B2GP-PLYP-D3(BJ)//ωB97X-D3(BJ) gives the gas-phase dissociative electron attachment e⁻ + GaH2(OMe) → GaH2⁻ + OCH3 (remark: not checked against measurements) a thermochemical threshold energy at 0 K of 3.00 eV.
optB88-vdW//rev-vdW-DF2 predicts that Co(CO)3(NO)/CoSi(100) with mixed Co/Si termination (remark: the same calculation in rev-vdW-DF2 missed its lab check; a pose with a barely broken bond is lower; some starts fell apart, so it may be short-lived) has an adsorption energy (negative if bound) of -1.93 eV and a formation energy (against Co(s), CH4(g), H2O(g), NH3(g) and H2(g)) of 6.30 eV.
r2SCAN meta-GGA gives an O atom (bonded to 1 In and 2 Ga; to 1 In, 2 Ga and 1 Zn without the defect; 3.42 Å from the defect) at an O vacancy holding one H (charge +1; as H on metal; the missing O was bonded to 1 In, 1 Ga and 2 Zn; nearest metals Ga at 1.9 Å, In at 2.2 Å, Zn at 2.3 Å, Zn at 2.5 Å and Zn at 3.6 Å) in non-crystalline InGaZnO4 formed by cooling at 270 kelvin per picosecond (remark: such values missed their lab check; a learned potential made the glass; includes a lasting rearrangement of the glass) a quadrupole coupling C_Q of ¹⁷O of 4.83 MHz and a field-gradient asymmetry η of 0.17.
HSE06-D3(BJ)//r²SCAN+rVV10 gives tetrakis(dimethylamido)hafnium adsorbed on a full inhibitor layer of pyrrole (bound by pyrrole + OH* → C4H4N* + H2O; 3.3 per nm²), less one molecule per cell, on amorphous HfO2 surface with an OH density of 6.7 nm⁻² (1.19 nm² periodic slab model) (remark: not checked against measurements; one patch of a glass that a learned potential made) a molecular adsorption energy (negative if bound) of -1.41 eV.
ωB97X-D3(BJ) predicts that the transition state of the gas-phase silylation TaCl5 + SiH2Cl2 → Ta(SiHCl2)Cl4 + HCl (singlet path) has a magnitude of the imaginary frequency of 350 cm-1 and a total Hirshfeld charge on the first reactant's atoms of 0.03 e.
HSE06 (relaxed in HSE06) gives V_O in a-In-Ga-Zn-O (In:Ga:Zn = 3:1:1) (168-atom model no. 5) (remark: a learned potential made the glass; not checked against measurements; corrected for the glass's own relaxation) a long-range migration barrier from the deepest site (charge +2) of 0.90 eV.
ωB97M-V without VV10//ωB97X-D3(BJ) gives gaseous Fe(CO)(NO)2 (name: carbonyldinitrosyliron) (remark: not checked against measurements; spin-contaminated) a mean static electronic polarizability of 12.4 Å³.
transition-state theory on optB88-vdW//r²SCAN+rVV10 gives acetic acid adsorbed on TiN(111) + 1 ML O (next-layer N sites) + 1/3 ML H (on O) (0.93 nm² periodic slab model) (remark: not checked against measurements) a Arrhenius activation energy of molecular desorption (250 °C) of 0.90 eV, a log10 of the rate constant of molecular desorption in s⁻¹ (150 °C) of 6.4, a log10 of the rate constant of molecular desorption in s⁻¹ (250 °C) of 8.5, a log10 of the rate constant of molecular desorption in s⁻¹ (350 °C) of 9.9 and a log10 of the rate constant of molecular desorption in s⁻¹ (450 °C) of 10.9.
ωB97M-V//PBE0-D3(BJ) gives the gas-phase reaction TiBr4 + SiH4 → TiHBr3 + SiH3Br (remark: not checked against measurements) a reaction enthalpy at 298 K of 80.8 kJ/mol, a Gibbs energy of reaction at 298 K and 1 bar of 70 kJ/mol, a Gibbs energy of reaction at 500 K and 1 bar of 62 kJ/mol and a Gibbs energy of reaction at 700 K and 1 bar of 53 kJ/mol.
B2GP-PLYP-D3(BJ)//ωB97X-D3(BJ) predicts that the reaction Nb(O)H(g) + e⁻ → NbO⁺(g) + H(g) + 2e⁻ (remark: not checked against measurements) has a thermochemical threshold energy at 0 K of 9.77 eV.
B2GP-PLYP-D3(BJ)//ωB97X-D3(BJ) predicts that the gas-phase dissociative electron attachment e⁻ + Ti(MeCp)F3 → TiF3⁻ + MeCp (remark: not checked against measurements) has a thermochemical threshold energy at 0 K of 2.39 eV.
one-shot HSE06 on r²SCAN+rVV10 orbitals and geometries predicts that a slab model of the monoclinic Hf0.5Zr0.5O2 (-111) surface (P21/c, free-standing, 5 cation layers) (alternating Hf/Zr layers, coverage of 6 H2O per 44 Å² surface cell on each side) (remark: the same calculation in r2SCAN+rVV10 missed its lab check) has a surface energy (mean of both faces, relative to the crystal and free H2O at 0 K) of -0.68 J/m² and an energy change from the bare film (per H2O taken up, negative if favorable) of -0.806 eV.
transition-state theory on r²SCAN+rVV10 gives the reaction C6H17N2Si* + H2O → SiMe2(NMe2)2 + OH* at a full inhibitor layer of bis(dimethylamino)dimethylsilane (bound by SiMe2(NMe2)2 → SiC6H17N2* + ½ H2; 0.7 per nm²) on pristine Co(0001) (10 Pa gas pressure, 1.47 nm² cell) (remark: this method missed its lab check on layers' densities and losses) a Arrhenius activation energy of the reaction from the adsorbed state (250 °C) of 0.89 eV, a log10 of the prefactor of the reaction from the adsorbed state in s⁻¹ (250 °C) of 11.4, a log10 of the rate constant of the reaction from the adsorbed state in s⁻¹ (250 °C) of 2.8, a log10 of the reverse rate constant in s⁻¹ (250 °C) of -2.2, a Arrhenius activation energy of desorption of the gaseous product (250 °C) of 1.37 eV and a log10 of the prefactor of desorption of the gaseous product in s⁻¹ (250 °C) of 20.4.
r²SCAN+rVV10 gives the reaction OH(surface) + HF(g) → F(surface) + H2O(g) on hydroxylated (0001) surface of wurtzite ZnO with 5.6 nm⁻² bridging OH, after F-for-OH exchange of 1.8 nm⁻² (in-plane supercell area: 1.08 nm2) (remark: not checked against measurements; the polar slab has an unscreened field) a mean reaction energy (from zero up to this coverage) of -0.49 eV and a mean reaction energy (from 0.9 per nm² up to this coverage) of -0.52 eV.
r2SCAN meta-GGA gives interstitial H in 2H-MoS2 (P63/mmc) (2H polytype, at the measured lattice, charge -1, Cs symmetry, local vibrational mode: the 3rd highest of 3, a bend or wag of H across its bond to S) an isotope shift of the harmonic wavenumber (³⁴S in place of ³²S at an S 1.43 Å from the defect's H) of -0.4 cm-1.
r²SCAN on HSE06 geometries gives interstitial N in alpha-quartz SiO2 (P3221) (charge -2, spin 1/2, about C1 symmetry, nucleus: Si with 4 O at 1.58 to 1.63 Å, 4.13 Å from the atom with the most spin) (remark: this charge is never the stable one; the isotropic part lacks core polarization) an isotropic ²⁹Si hyperfine coupling a of 1.26 MHz and an axial ²⁹Si hyperfine coupling b (A∥ = a + 2b) of -0.14 MHz.
rev-vdW-DF2//r²SCAN+rVV10 predicts that AlMe2Cl adsorbed on bare Ge(100), with buckled dimers (p(2×2)) (adsorbed as the whole molecule, 0.78 per square nanometre) (remark: the same calculation in r2SCAN+rVV10 missed its lab check; at best metastable, as a reacted form is lower in r2SCAN+rVV10) has an adsorption energy (against half a free [AlMe2Cl]2 molecule) of -0.64 eV.
optB88-vdW//rev-vdW-DF2 gives RuO(CH2CHCHCH2)(ads) → Ru(CH2CHCHCH2)(ads) + O(ads) on the Ru(0001) surface (remark: the same calculation in rev-vdW-DF2 missed its lab check) an activation barrier from the adsorbed reactant of 0.30 eV.
scalar-relativistic CCSD(T) gives an isolated neutral F–Y atom pair (unrestricted formalism, lowest electronic state obtained) (remark: unlike r2SCAN's) a net number of unpaired spins (0.3 Å apart) of 2, a net number of unpaired spins (0.35 Å apart) of 2, a net number of unpaired spins (0.4 Å apart) of 2, a net number of unpaired spins (0.45 Å apart) of 2, a net number of unpaired spins (0.5 Å apart) of 2 and a net number of unpaired spins (0.6 Å apart) of 2.
HSE06 hybrid DFT gives tetragonal (P42/nmc) HfO2 with Y on 12.5% of the cation sites and F on 6.25% of the anion sites (stress-free, one quasi-random Hf28Y4O60F4 cell) (remark: not checked against measurements; the tetragonal cell is distorted, and is tetragonal only on average) a shortest edge of the pseudocubic cell of 5.104 Å, a middle edge of the pseudocubic cell of 5.122 Å and a longest edge of the pseudocubic cell of 5.250 Å.
rev-vdW-DF2//r²SCAN+rVV10 predicts that the reaction C3H8(g) → CH(CH3)2* + H* (dissociative adsorption) at two neighbouring atoms of a step's edge (bare Si and bare Si) on bilayer-stepped 4H-SiC(000-1), otherwise H-saturated (2.62 nm² simulation cell) (remark: r2SCAN+rVV10 missed its lab check on barriers; a spin crossing wasn't calculated; a structure isn't fully relaxed; its electronic state is in doubt) has an activation barrier (from the adsorbed state) of 0.77 eV, a transition-state energy (relative to the separated reactants) of 0.46 eV and an overall barrier (largest rise from any state to a later one) of 0.77 eV.
r²SCAN on HSE06 geometries gives a complex of a C atom occupying an Al lattice site and an O monovacancy (CAl–VO) in alpha-alumina (charge 0, spin 1/2, about C1 symmetry, nucleus: O with 4 Al at 1.80 to 2.03 Å, 2.41 Å from the atom with the most spin) (remark: this charge is never the stable one) a quadrupole coupling eQVzz/h of ¹⁷O of 2.62 MHz and a net spin on the atom (in its Voronoi cell) of 0.040 electrons.
rev-vdW-DF2//r²SCAN+rVV10 predicts that the reaction [C3H7O]* + Hf(NMe2)4 → NMe2* + [C3H7O]Hf(NMe2)3 (Hf(NMe2)4 = tetrakis(dimethylamido)hafnium) at a full inhibitor layer of isopropanol (bound by iPrOH → C3H7O* + ½ H2; 4.0 per nm²) on bare W(110) (1.48 nm² cell) (remark: not checked against measurements; a structure isn't fully relaxed; includes a rearrangement of the surface; the top may be a constrained point on the way into the layer) has a transition-state energy (relative to the separated reactants) of 1.95 eV.
r²SCAN+rVV10 gives the reaction Si-O + CH3OH → Si-OCH3 + H-O of one molecule with one Si-O bond in OSG network (SiCOH) of composition Si27C18O45H54 with 1.5 silicon atoms per CH3 group (at one 1.63 Å bond picked for a low transition state and for a low product, with the attacked Si bonded to 4 O, and the leaving O to 2 Si at an angle of 126° to the bond, at the transition state) (remark: the glass is a bond-switching model) an imaginary wavenumber with the rest of the glass held still of 683 cm-1, a distance from the attacked Si to the leaving O of 1.98 Å, a distance from the attacked Si to the molecule's O of 1.79 Å, a distance from the molecule's O to the transferred H of 1.14 Å and a distance from the leaving O to the transferred H of 1.28 Å.